LDA run on rock-salt ZnO (space group Fm-3m), Y substituting for Zn, 3.7% Y finished: theoretical maximum gap around the Fermi energy = 1.075 eV, theoretical HOMO-LUMO energy gap ΔEHL = 0.000 eV; vs experiment: undoped ZnO (hexagonal): band gap = 3.2 eV (300 K, direct)
PBEsol run on monoclinic Ga2S3 (space group Cc), Ge_{Ga} defect (site 2 of 2), 1 in 12 finished: theoretical maximum gap around the Fermi energy = 0.753 eV, theoretical HOMO-LUMO energy gap ΔEHL = 0.000 eV; vs experiment: undoped Ga2S3 (Cc): band gap = 3.2 eV
r²SCAN run on Cs2HgI4 (space group P2_1), Cs_{i}[0] defect, 28-atom cell finished: theoretical maximum gap around the Fermi energy = 1.561 eV, theoretical HOMO-LUMO energy gap ΔEHL = 0.274 eV
HSE06+D3(BJ) run on NbCl2I2 (space group Immm) finished: theoretical maximum gap around the Fermi energy = 1.889 eV, theoretical HOMO-LUMO energy gap ΔEHL = 1.889 eV